Simulation summary

crystal & space group & system & method & surface energy [J/m2] \\
\hline
Fe3Ir4 & I4/mmm & (107) surface & r2SCAN & 2.22 \\
MAX-phase Ta$_2$GaC(0001) & - & - & r2SCAN & 2.48 \\